DFT results

Within r²SCAN, CdHgSeS in R3m, #160 is found to have an electronic permittivity by r2SCAN of 9.64.
Within Boltzmann equation in r²SCAN+U, with La's mass set to 40, NbMnLaCaO6 in Pc, #7 (temperature: 300, mass of: La, mass: 40.0) (remark: without scattering by spins) is found to have a mean lattice thermal conductivity at 300 K by the Boltzmann equation in r2SCAN+U, with one element's mass changed of 2.86 W/(m K), a lattice thermal conductivity in its best direction at 300 K by the Boltzmann equation in r2SCAN+U, with one element's mass changed of 3.03 W/(m K), a lattice thermal conductivity in its worst direction at 300 K by the Boltzmann equation in r2SCAN+U, with one element's mass changed of 2.64 W/(m K), a ratio of the best direction's lattice thermal conductivity to the worst's at 300 K by the Boltzmann equation in r2SCAN+U, with one element's mass changed of 1.15, a mean lattice thermal conductivity with one isotope of each element at 300 K by the Boltzmann equation in r2SCAN+U, with one element's mass changed of 2.86 W/(m K) and a lattice thermal conductivity along a at 300 K by the Boltzmann equation in r2SCAN+U, with one element's mass changed of 2.95 W/(m K).
A (100) slab of sodium tetrafluorobromate(III) in I4/mcm, #140 was studied in r²SCAN+rVV10, where its ionization potential equals 7.94 eV.
KTlBi intermetallic in C2/m, #12 was studied in the Boltzmann equation for a metal (r²SCAN, scaled by Ziman's formula, with PBEsol's spin-orbit correction), where its phonon-limited resistivity at 77 K by Ziman's formula in r2SCAN, with any correction for spin-orbit coupling equals 55.89 μΩ cm.
Pm6ZnS4 in Cmcm was studied in r²SCAN+rVV10, where its density equals 6.43 g/cm³, its energy above competing phases equals -4 meV/atom and its states at Fermi level equals 0.49 per eV per atom.
SnHgAg2TeSe3 in Cm, #8 was studied in optB86b-vdW, where its volume equals 29.4 Å³ per atom.
MgPd2 in Pnma was studied in r²SCAN, at 300 K with vibrations, where its volume at 300 K with vibrations by r2SCAN equals 15.50 Å³ per atom.
Within r²SCAN+rVV10, SrNb2O4 in Pbcm is found to have a density of 6.02 g/cm³, an energy above competing phases of -23 meV/atom and a cohesive energy of 6.78 eV/atom.